HSE06 run on monoclinic HfO2 (P21/c), Fe on Hf's site, charge -1, 5 unpaired electrons finished: d(Fe–O) to the closest O atom = 1.95 Å, radial force constant of the shortest Fe–O pair = 4.4 eV/Å², distance between Fe and its 2nd closest neighboring O atom = 1.96 Å, bond-stretching force constant between iron and its 2nd closest oxygen atom = 4.0 eV/Å², distance between Fe and its 3rd closest O neighbor = 2.05 Å, Fe–O bond-stretching force constant k (3rd closest O atom) = 2.2 eV/Å²
PBEsol run on bixbyite In2O3 (Ia-3), Fe on In's site, S6-symmetric In site, neutral, 5 unpaired electrons finished: Fe-O bond length (6 nearest O atoms) = 2.07 Å, longitudinal force constant Φ_L(Fe–O) for the 6 O atoms nearest to Fe = 1.0 eV/Å²
PBEsol run on wurtzite ZnO (P63mc), Fe on Zn's site, charge +1, 5 unpaired electrons finished: Fe-O bond length (4 nearest O atoms) = 1.90 Å, longitudinal force constant Φ_L(Fe–O) for the 4 O atoms nearest to Fe = 9.3 eV/Å²
r2SCAN run on ZnInGaO4 (IGZO) (R3m), Fe incorporated on the Zn sublattice, modeled as ordered, net defect charge +2 e, N↑ − N↓ = 4 finished: d(Fe–O) to the closest O atom = 1.80 Å, radial force constant of the shortest Fe–O pair = 13.0 eV/Å², Fe–O distance (2nd to 4th nearest O atoms) = 1.89 Å, Fe–O stretching force constant for the 2nd to 4th nearest O atoms = 7.5 eV/Å², d(Fe–O) for the 5th nearest O atom = 2.07 Å, k_stretch(Fe–O) for the 5th nearest O = 1.8 eV/Å²